1. atom of carbon in place of silicon at the coherent boundary between the (001) face of C54 TiSi2 and the O-terminated (0001) face of α-quartz SiO2, one solute atom per 0.59 nm², matched at 1:1 surface cells, rotated by 0.1°, SiO2 strained by -2.9% and -3.4%, with a the shortest axis and c the longest: PBEsol (remark: not checked against measurements; an idealized interface, with no sites tried inside the SiO2; the solute relaxes over 1 Å off that site) minimum segregation energy over all sites, relative to a substitutional site in bulk TiSi2 (negative if bound) -2.86 eV
2. carbon (space group Fd-3m), vacancy–O complex (v_C–O_C), charge -2, spin 1, about Cs symmetry, nucleus: C with 4 C at 1.53 to 1.55 Å, 2.43 Å from the atom with the most spin: r²SCAN on HSE06 geometries (remark: in a test radical the isotropic part was over 25% off the all-electron value) isotropic ¹³C hyperfine coupling constant 15.9 MHz, anisotropic ¹³C HFC A_aniso (A∥ = A_iso + 2A_aniso) 1.99 MHz
3. gas-phase reaction SbH3 + HF → SbH2F + H2: ωB97M(2)//PBE0-D3(BJ) (remark: not checked against measurements; the barrier from the reactants' complex may be much higher) one-step enthalpic barrier at 298 K, measured from the isolated reactants 150.5 kJ/mol
4. A15 V3As, r2SCAN structure: PBEsol Sharvin conductance per unit area through the (001) plane 0.310 ×10¹⁵ S/m², Sharvin conductance per unit area through the (110) plane 0.317 ×10¹⁵ S/m², Sharvin conductance per unit area through the (111) plane 0.328 ×10¹⁵ S/m²